{"compound": "Mo3NbS8", "space_group": "R3m", "method": "rev-vdW-DF2", "remark": "doubtful: it includes the strain energy of another functional's geometry", "formation energy per atom [eV atom⁻¹]": -1.10}